DFT results

At the HSE06 ΔSCF on r2SCAN geometries level, Pt on Si's site next to Sb on Si's site in diamond cubic Si (space group Fd-3m) (charge +1, atom: Si with 1 Pt at 2.34 Å and 3 Si at 2.35 to 2.38 Å, 2.3 Å from the defect) (remark: such values missed their lab check; one k-point can split like atoms by about 0.3 eV; the frozen core may make Si's shifts 10 to 20% too large) shows a Si 2p core-level shift relative to the perfect crystal of 0.58 eV.

At the HSE level, a Ga dangling bond (backed by two As and one O) with Si in place of the Ga near the interface of Al2O3 on Ga-terminated GaAs(001) (0.5 Å from interface 2 on the GaAs side, bottom cation-terminated GaAs(001) surface in contact with Al2O3) (remark: one site in one model) shows a net spin magnetic moment in charge state +2 of 0.00 μ_B, a Si–O bond length, the shortest bond of the Si atom, in charge state +2 of 1.601 Å and a partial charge of the silicon atom from intrinsic atomic orbitals, charge state +2 of 0.93 e.

At the ωB97M-V/C-PCM//B3LYP-D4 level, Si-O bond cleavage in SiF3-OSi(OH)3 by H2O(aq) aided by AcOH, with SiF3-OSi(OH)3 as a model cluster for SiO2 (plus 3 explicit H2O, etchant conc. 1 M, proceeding associatively) (remark: this method missed its lab check; in ωB97M-V/SMD it lies below a neighboring minimum, so is no barrier from that side) shows a Gibbs free energy change at 25 °C from the separated reactants to the third transition state (2 H transfers) of 29.9 kJ mol⁻¹.

At the r²SCAN level, Ga_Ta in a-Ta4N (averaged over sites) (remark: not checked against measurements; a learned potential made the glass) shows a formation energy of the substitutional atom, bulk Ga and Ta references of 0.54 eV.